Calculated properties

Within r2SCAN meta-GGA, tetragonal ordered ScTe0.5S0.5 (P4/mmm) is found to have a formation energy from the elements of -1.52 eV/atom.
tetragonal Ac2Y4O8IBr (I4/mmm) was studied in r2SCAN meta-GGA, where its formation energy from the elements equals -3.48 eV/atom.